According to DFT (r2SCAN), AuV₄GeN₂ [P6̄m2, #187] has an electrons per atom (filled shells, Ge 4p) of 2.9, a band centre from the Fermi level (filled shells, Ge 4p) of -3.92 eV, an electrons per atom (filled shells, N 2p) of 4.1 and a band centre from the Fermi level (filled shells, N 2p) of -6.40 eV. According to r2SCAN+U, Rb3WI2F6 [C2/m] has an energy of formation of -2.47 eV/atom. According to hybrid DFT (HSE06), TbH₂Br [R3̄m, #166] (remark: 4f levels left out) has a theoretical least direct gap of 2.69 eV. At the DFT (r2SCAN) level, Sn₂Ni₄MgY [R3̄m, #166] shows a states at the Fermi level per eV per atom of its element (Y 4d) of 0.77, a states at the Fermi level per eV per atom of its element (Ni 3d) of 0.65, a states at the Fermi level per eV per atom of its element (Sn 5s) of 0.041 and a states at the Fermi level per eV per atom of its element (Sn 5p) of 0.44.